DFT results

r2SCAN, from the optical spectrum gives CaHgCd (space group P-6m2, No. 187) a ħω_p (Drude) of 5.17 eV.
PBEsol, from the optical spectrum predicts that MgAuGa4 (space group I4/mcm) (wavelength: 633, thickness: 10) has a ħω_p (Drude) of 5.31 eV.
r2SCAN, from the optical spectrum predicts that Au4Zn3Al5 (space group P-43m) has a ħω_p (Drude) of 7.74 eV.
r2SCAN, from the optical spectrum gives ThAsN (space group I4/mmm, No. 139) (wavelength: 1064, thickness: 10) a ħω_p (Drude) of 5.59 eV.
r2SCAN, from the optical spectrum gives Ba2HgSbO6 (space group R-3, No. 148) a ħω_p (Drude) of 2.62 eV.
r2SCAN+rVV10, from the optical spectrum predicts that KSrNi2N2 (space group Pmmm, No. 47) (wavelength: 633, thickness: 10) has a ħω_p (Drude) of 4.66 eV.
r2SCAN+rVV10, from the optical spectrum gives CaHf2N3 (space group P-3m1, No. 164) a ħω_p (Drude) of 4.60 eV.
r2SCAN+rVV10, from the optical spectrum predicts that Na8OF3 (space group R-3m, No. 166) has a ħω_p (Drude) of 3.20 eV.
r2SCAN, from the optical spectrum gives V5S4 (space group I4/m, No. 87) a ħω_p (Drude) of 2.84 eV.
r2SCAN+rVV10, from the optical spectrum predicts that Lu2H5 (space group R-3m, No. 166) has a ħω_p (Drude) of 3.98 eV.
r2SCAN+rVV10, from the optical spectrum gives BaAcTe2 (space group P4/mmm) a ħω_p (Drude) of 3.87 eV.
PBEsol, from the optical spectrum gives CaCu3Zn2 (space group Cmmm, No. 65) (wavelength: 800, thickness: 10) a ħω_p (Drude) of 7.09 eV.
PBEsol, from the optical spectrum predicts that Mg3Pd3SnSb2 (space group I-4m2) (wavelength: 633, thickness: 10) has a ħω_p (Drude) of 5.82 eV.
r2SCAN, from the optical spectrum gives cubic SrIrO3 a ħω_p (Drude) of 3.38 eV.
PBEsol, from the optical spectrum gives KZr3C2O2 (space group R-3m, No. 166) (wavelength: 633, thickness: 10) a ħω_p (Drude) of 3.75 eV.
r2SCAN, from the optical spectrum predicts that Ba2Pd4Sb2S (space group P-3m1) has a ħω_p (Drude) of 3.44 eV.
r2SCAN+rVV10, from the optical spectrum predicts that K2Ag2BH4 (space group R3m, No. 160) has a ħω_p (Drude) of 3.11 eV.
r2SCAN, from the optical spectrum gives Nb2GaC MAX phase (space group P63/mmc, No. 194) a ħω_p (Drude) of 4.57 eV.
r2SCAN, from the optical spectrum gives LiAu2Al (space group Fm-3m, No. 225) (wavelength: 633, thickness: 10) a ħω_p (Drude) of 8.70 eV.
r2SCAN, from the optical spectrum gives CaInGa (space group P63mc) a ħω_p (Drude) of 1.85 eV.
r2SCAN, from the optical spectrum predicts that Mg2IrSn2 (space group I41/amd, No. 141) has a ħω_p (Drude) of 3.96 eV.
r2SCAN, from the optical spectrum predicts that V3GaC2 (space group P63/mmc, No. 194) has a ħω_p (Drude) of 3.55 eV.
r2SCAN+rVV10, from the optical spectrum predicts that Li2SrCd2 (space group I4/mmm, No. 139) has a ħω_p (Drude) of 5.67 eV.
r2SCAN+rVV10, from the optical spectrum predicts that In4Sn (space group R-3m) has a ħω_p (Drude) of 8.95 eV.
PBEsol, from the optical spectrum predicts that Th2MgTe (space group Fm-3m, No. 225) (wavelength: 633, thickness: 10) has a ħω_p (Drude) of 3.85 eV.
r2SCAN+rVV10, from the optical spectrum gives Ba2TlSn4Bi (space group R-3m, No. 166) a ħω_p (Drude) of 3.85 eV.
r2SCAN, from the optical spectrum gives Heusler Au2CuAl a ħω_p (Drude) of 9.13 eV.
r2SCAN, from the optical spectrum gives Li2MgCd (space group F-43m) a ħω_p (Drude) of 7.14 eV.
r2SCAN+rVV10, from the optical spectrum gives η-Cu2In a ħω_p (Drude) of 7.65 eV.
r2SCAN+rVV10, from the optical spectrum gives WTe (space group P63/m) a ħω_p (Drude) of 1.25 eV.
r2SCAN+rVV10, from the optical spectrum predicts that Li5Pt2 (space group P4/mbm, No. 127) (wavelength: 633, thickness: 10) has a ħω_p (Drude) of 5.45 eV.
r2SCAN, from the optical spectrum gives Mg6Ti2SiC (space group P3m1, No. 156) a ħω_p (Drude) of 3.32 eV.